Calculated properties

Calculations on the sublimation 1/2 Mg2(hmds)2(C7H12N3)2(s) → MgC13H30N4Si2(g) (C7H12N3 has SMILES C1CN=C2[N-]CCCN2C1) (molecular crystal, space group Pbca, 4 formula units per primitive cell, an ordered model of a disordered crystal) with r2SCAN-D4//rev-vdW-DF2 (remark: the same calculation in rev-vdW-DF2 missed its lab check on differences between like compounds) yield a static sublimation energy (no vibrations) of 191.8 kJ/mol and a sublimation enthalpy at 298 K (estimated as the static energy minus 2RT) of 186.8 kJ/mol.
Calculations on the gas-phase dissociative electron attachment e⁻ + ScCl2(OSiMe3) → ScCl(OSiMe3) + Cl⁻ with CCSD(T)//ωB97X-D3(BJ) (remark: not checked against measurements) yield a thermochemical threshold energy at 0 K of 1.81 eV.
With ωB97X-D3(BJ), we obtain for an intermediate in the gas-phase formation of Zr(CH3)3Cl and Al(CH3)2Cl from Zr(CH3)2Cl2 and Al(CH3)3 via ligand exchange (singlet, with both the old and the new bonds) an entropy at 298 K and 1 bar relative to the separated reactants of -200.2 J/(mol K), a Zr-Al distance (additional bond between the two reactants) of 2.81 Å, a Zr-Al Mayer bond order (additional bond between the two reactants) of 0.14, a Zr-C distance (additional bond between the two reactants) of 2.70 Å, a Zr-C Mayer bond order (additional bond between the two reactants) of 0.29 and a total Hirshfeld charge on the first reactant's atoms of -0.08 e.
Calculations on Cr_Zr in monoclinic ZrO2 (P2_1/c) (charge +2, atom: O with 1 Cr at 1.67 Å and 2 Zr at 2.40 to 2.47 Å, 1.7 Å from the defect) with PBEsol ΔSCF on r2SCAN geometries (remark: such values missed their lab check; metastable, as the same atoms form a lower defect; the ground state's spin is unsure; less sure, as charge may have moved towards the hole) yield a core-level O 1s binding-energy shift (relative to the same site in the perfect crystal) of 1.44 eV and a core-level O 1s binding-energy shift (relative to the mean over O's sites in the perfect crystal) of 1.22 eV.
Calculations on the reaction Zr(CH3)2Cp2* + H* → Zr(CH3)Cp2* + CH4* on Al-terminated D023-ZrAl3(110) with optB88-vdW//rev-vdW-DF2 (remark: this method puts whole depositions too far uphill) yield a reaction energy (each species adsorbed separately) of -0.88 eV.
With LDA on r2SCAN+rVV10 geometries, we obtain for an MFM capacitor at V = 0 (film: Pca21 Hf0.5Zr0.5O2 (001), both electrodes: Hf (0001)) (8 cation planes thick, ordered alloy, hcp Hf strained to fit the film, abrupt single-domain model, polarization counted from cubic fluorite, polarized from bottom to top, with one O moved from the film's outermost layer into the electrode at the bottom interface, one per 79 Å², neutral cell) (remark: the same calculation in r2SCAN+rVV10 missed its lab check; the electrode is strained by up to 5.1%) an energy to move that O into the electrode of -0.07 eV.
Calculations on HF-induced splitting of ScF2(H2O)-NHSc(OH)2(H2O) (ScN model cluster) at its Sc–N bond with H3O⁺ as co-reactant under aqueous conditions (3 further explicit waters, etchant at 1 mol/L, its parts already together, a path on which the metal first binds the new group) with ωB97M-V/SMD//B3LYP-D4 (remark: this method missed its lab check; the metal has fewer neighbors than in many solids, so may react far more easily than its film; the metal may hold too few waters; ωB97M-V's barriers on metals are below measured ones; forms with a further bridge, which can be much lower, were left out) yield a Gibbs energy barrier at 25 °C (largest rise from the reactants or any minimum reached first) of 59.0 kJ/mol and a log10 of the Eyring rate per bond in s⁻¹ (25 °C, 1 mol/L of preassociated etchant) of 2.5.
With r2SCAN ΔSCF on r2SCAN+rVV10 geometries, we obtain for a C atom (in C6H16NSi; bonded to H, 2 C and N; one of 2 alike) of reacted SiH3(NiPr2) (split into C6H16NSi (on Ga and N) and H (on Ga)) on bare GaN(10-10) (coverage 1.01 per nm²) (remark: its lab check passed, but had no case like this; other products may be lower) a core-level C 1s binding energy (from the vacuum level of the adsorbate-free surface, calibrated to one measured line) of 291.44 eV.